DFT results

1. CaTe2O5 (P2_1/c), V_O center, Wyckoff position 4e (0.48, 0.61, 0.09), at the chemical potential limit most favorable to the defect: r²SCAN with HSE06 band edges (remark: further charges may be stable) formation energy with Fermi level in mid gap 1.21 eV
2. Sr2Bi2O2S3 (C2/m), La on Sr's site: r²SCAN with HSE06 band edges transition level above valence band (+1/-1) 1.86 eV, transition level below conduction band (+1/-1) 0.22 eV
3. gray antimony (Sb), (10-11) surface plane, outermost layer Sb, subsurface Sb: r²SCAN+rVV10 tensile surface stress averaged over directions 2.5 N/m
4. Nb3HfO6 (R-3), V_O center, 18f (0.02, 0.2, 0.67): r²SCAN with HSE06 band edges (remark: further charges may be stable) emission width at 300 K (hole capture at charge -1) 0.39 eV